DFT results

At the B3LYP-D4/C-PCM with no outer waters level, the [Zr(C5HF6O2)(OH)3(H2O)] species in an aqueous medium (distorted octahedral, singlet, ligand bound by 2 carbonyl O; ligand, in any protonation state: hexafluoroacetylacetonate) shows a shortest bond length from Zr to the ligand's carbonyl O of 2.239 Å, a longest bond length from Zr to the ligand's carbonyl O of 2.249 Å, a length of the shortest Zr–OH bond of 1.982 Å, a longest Zr–O(hydroxide) bond length of 2.001 Å and a Zr–Ow bond distance of 2.341 Å.